Calculated properties

formula; symmetry; case; theory; volume [Å³ per atom]
Ge4Si3Sn3; No. 8; +1.6% biaxial strain in the (100) plane; DFT-PBE; 27
N4Nb3Ta; No. 25; +4.5% biaxial strain in the (001) plane; PET-OMat-S (machine-learned potential); 12
CMn3Sn; No. 166; -; DFT-PBE; 12
GePbSe2; No. 123; -; PW91; 27
L12 Ni3Pt; Pm-3m; -; DFT (LDA); 11
Ge4HfO16Si2Sn; No. 12; -; DFT-PBEsol; 10
FeMoTi2; No. 10; -2% uniaxial strain along [001]; DFT-PBE; 14
HfLi2PbSe4; No. 25; at 2 GPa; DFT-PBEsol; 22